First-principles data

With r²SCAN, we obtain for the neutral O interstitial in tetragonal Bi$_{3}$Pd$_{12}$Zr (space group P4/mmm) (32-atom host supercell) a density of states within about 0.4 eV of the Fermi level of 0.475 states/eV per atom.
Calculations on a (11$\bar{2}$0)-oriented surface of rhombohedral Ni$_{3}$Ba (space group R$\bar{3}$m) (6.1-Å-thick slab) with SevenNet-l3i5 (machine-learned potential) yield a surface energy of 0.94 J/m2.
With AM05, we obtain for CaScMg4Cu4 (space group P-1) a density of states within about 0.4 eV of the Fermi level of 0.558 states/eV per atom.
Calculations on substitutional Fe on the In site (next to 4 Sb) in orthorhombic In$_{5}$P$_{2}$AsSb$_{2}$ (space group F222) (substitution level 1/15) with HSE06 yield a calculated gap between filled and empty levels of 0.000 eV, a net spin moment of the cell of 3 μB and a largest spin moment on one atom of 3.330 μB.
Calculations on a neutral Ta-site vacancy in tetragonal ZnRhIrTa (space group I$\bar{4}$m2) (32-atom host supercell) with HISS yield a density of states within about 0.4 eV of the Fermi level of 0.304 states/eV per atom.
Calculations on a neutral Al interstitial in ScPtAl (space group Pnma) (24-atom cell) with HISS yield a density of states within about 0.4 eV of the Fermi level of 0.363 states/eV per atom.
Calculations on Ge substituting for Ga (site 1 of 2) in Ga3AlN2P2 (space group Amm2) (1 in 18) with SCAN+rVV10 (remark: doubtful: it includes the strain energy of another functional's geometry) yield a substitution energy of 1.07 eV.
With PBEsol, we obtain for trigonal Cd$_{3}$Mg$_{3}$Se$_{4}$Te$_{2}$ (space group P3m1) a calculated widest gap near the Fermi level of 0.525 eV and a calculated gap between filled and empty levels of 0.525 eV.
Calculations on substitutional Bi on the Sb site (5-fold site) in tetragonal Pd$_{4}$ScBa$_{2}$Sb$_{3}$ (space group P$\bar{4}$m2) (Bi doping level: 6.67%) with LDA yield a density of states within about 0.4 eV of the Fermi level of 0.563 states/eV per atom.
Calculations on the (11-20) surface of TiAgIn (space group P63/mmc) (7.0 Å film) with PBEsol yield a work function of 4.56 eV.
With r2SCAN+SOC, we obtain for a neutral Sr-site vacancy (next to 5 Ga and 3 Pd) in triclinic Ga$_{3}$PdSr$_{3}$ (space group P$\bar{1}$) (28-atom host supercell) a density of states within about 0.4 eV of the Fermi level of 0.674 states/eV per atom.
With r²SCAN, we obtain for tetragonal Pt$_{2}$FeTi (space group P4/mmm) (remark: doubtful) a density of states within about 0.4 eV of the Fermi level of 0.447 states/eV per atom, a spin polarisation near the Fermi level of -59.20 % and a largest spin moment on one atom of 2.859 μB.